First-principles data

* Co<sub>12</sub>Pt<sub>17</sub> (100) in I-43m: r²SCAN E<sub>vac</sub> − E<sub>F</sub> 4.97 eV
* Hg<sub>2</sub>CdTe<sub>3</sub> in Cc, interstitial Cl: a hydrogen-like model (on r2SCAN+rVV10's band mass) (remark: a hydrogen-like estimate) depth of the donor charge transition level from the CBM 0.00 eV, deepest defect transition level, from the nearer of the VBM and CBM 0.00 eV
* Nb<sub>2</sub>CrB<sub>2</sub> in P4/mbm: r²SCAN (remark: the magnetic order is undecided) magnetization M 0.03 μB/atom
* SnTe in Pnma: HSE calculated energy gap 0.32 eV [lab value: SnTe (NaCl type, Fm-3m): band gap = 0.18 eV (at L)]